Compound	Case	Method	Shortest interfacial W-Pt bond, adsorbate W to substrate Pt [Å]
W(NtBu)2(NMe2)2 adsorbed on bare Pt(111)	coverage 0.60 per nm², intact	vdW-DF2	2.70